First-principles data

1. In3AsSb2 (space group P3m1): BLYP+D3 theoretical band-gap energy 0.00 eV
2. As4LaPd4Sr (space group C2/m, No. 12): PBEsol theoretical band-gap energy 0.00 eV
3. tungsten diselenide, two-dimensional (2D) nanosheet: PBE0@PBE theoretical band-gap energy 2.68 eV
4. GeSi5 (space group Imm2): HSE06@PBE theoretical band-gap energy 1.11 eV
5. CdPb2S2Se (space group P-3m1, No. 164): LAK theoretical band-gap energy 1.16 eV
6. iron(III) antimonate (space group F222, No. 22), (100) biaxial strain, ε = +1.6%: r2SCAN theoretical band-gap energy 2.38 eV
7. GeO6Si2 (space group C222, No. 21): PBE0 theoretical band-gap energy 7.11 eV
8. N5Sc3Y2 (space group C2/m, No. 12), -0.8% strain applied along the [100] axis: PBE theoretical band-gap energy 0.00 eV